Calculated properties

r2SCAN run on zinc oxide (P6₃mc), Zn-site Cu at an a-type TED, Burgers vector 1/3⟨11-20⟩, line along [0001], glide plane (1-100), core structure: 8 ring, one defect per 10.4 Å of line finished: distance from Cu to its nearest atom (in the bulk, charge 0) = 1.89 Å, Löwdin charge of Cu (in the bulk, charge 0) = 1.22 e, Hirshfeld moment of Cu (in the bulk, charge 0) = 0.70 μB, relaxation volume (in the bulk, charge 0) = -0.3 Å³
r2SCAN run on GaN (P63mc), Cu on Ga's site at the threading mixed (a+c) dislocation, Burgers vector 1/3⟨11-23⟩, line along [0001], glide plane (1-100), lowest core structure found, one defect per 10.4 Å of line finished: distance from Cu to its nearest atom (in the bulk, charge -1) = 1.96 Å, Löwdin charge of Cu (in the bulk, charge -1) = 1.23 e, Hirshfeld moment of Cu (in the bulk, charge -1) = 0.62 μB